Calculated properties

compound, symmetry, method, bulk modulus [GPa]
CsYSe2, R3m, DFT-PBEsol, 37
YSnSb₂, #123, DFT-PBEsol, 60
ordered Sr₀.₇₅Ba₀.₂₅S, #221, DFT-PBEsol, 51
Ti3Nb3Au2, R32, DFT-PBEsol, 180
AgCu₂Cl₄, #82, GFN1-xTB (tight binding), 17
ordered AlAs₀.₅Sb₀.₅, #156, MACE-MPA-0 (machine-learned potential), 61
Pt₄AgTi₄Cu, #25, EAM (force field), 148
AuPd₂Sn₂Sb, #166, PET-OMAD-S (machine-learned potential), 89
Ru3P2, P-3m1, DFT-HSE06, 259
Pd₂Cd₃, #164, MACE-MPA-0 (machine-learned potential), 70
ScMgLa₂, #25, PET-OMat-S (machine-learned potential), 27
LiAg3TiSe3S, R3m, PBEsol+U, 34
CsYSTe, #160, PET-OMat-S (machine-learned potential), 33
ordered Cs₀.₇₅Rb₀.₂₅Br, #65, DFT-PBEsol, 13
TiSi₆C₇, #160, PET-OMAD-S (machine-learned potential), 202
HfNiCuIn, F-43m, PET-OMAD-S (machine-learned potential), 140